Cd₅B₃O₉F (space group Cm, no. 8); PBEsol; lattice constant a 8.022 Å; lattice constant b 15.86 Å; lattice constant c 3.423 Å
Zn₄CdMgO₆ (100) surface (space group C2/m, no. 12), slab thickness = 13.0 Å; r2SCAN; theoretical band gap 1.31 eV
Hf2NiAg3 (space group P4mm); LDA (remark: doubtful: it includes the strain energy of another functional's geometry); energy of formation -0.18 eV per atom
ordered Sb₃Te₀.₅Se₁.₅ (space group Pm, no. 6); r2SCAN; volume 29.6 Å³ per atom